DFT results

4H-SiC (P63mc), (10-10) surface, 10.7 Å film, hydrogen-capped | LDA | ionization energy: 4.95 eV
monoclinic ordered W0.75Mo0.25S1.5Se0.5 (Cm), 2D sheet, 1 layer | PBE+D3(BJ) (remark: doubtful) | ionization energy: 5.34 eV
trigonal CaAlAs (P3m1), (11-20) facet, 4.0 Å film | LDA | ionization energy: 3.67 eV
orthorhombic LiC (Immm), (100) facet, 9.1 Å film | LAK | ionization energy: 6.30 eV
HgSnN2 (R3m), (11-20) surface, 5.4 Å film | GGA-PBEsol | ionization energy: 5.11 eV
orthorhombic Cd3SeS2 (Imm2), (100) facet, 8.4 Å film | r²SCAN | ionization energy: 6.17 eV
tetragonal magnesium metaniobate (P-42_1m), (100) facet, 9.5 Å film | GGA-PBE | ionization energy: 7.74 eV
trigonal Ga3PAsSb (P3m1), (11-20) facet, 6.1 Å film | HSE | ionization energy: 5.38 eV